Computed values

PBEsol run on STO in P21/m, monoclinic, uniaxial ε_[001] = +3%, ε⊥ = 0 finished: ε(0) = 10; vs lab value: unstrained SrTiO3 (perovskite, Pm-3m): static permittivity = 300 (298 K)
r²SCAN run on Ba3P2O8 in R-3m, rhombohedral, [1-100], [11-20] shear strain component = +4.5% finished: ε(0) = 13
PBEsol run on Ca2AgAlTe4 in I-42m, tetragonal finished: ε(0) = 8
r²SCAN run on Ruddlesden-Popper barium orthostannate in I4/mmm, tetragonal, (001) plane strained biaxially by +1.6% finished: ε(0) = 19
PBEsol run on Hf2GeN4 in I-42d, tetragonal finished: ε(0) = 31
r²SCAN run on Na2CdCl4 in Cmmm, orthorhombic, with the lattice vectors of Na2MgCl4 finished: ε(0) = 5
PBEsol run on Mg3PCl3 in Pm finished: ε(0) = 6
r²SCAN run on zinc(II) selenide in P3m1, trigonal finished: ε(0) = 9; vs lab value: ZnSe (F-43m): static permittivity = 9.25 (296 K, below 20 Hz, capacitance)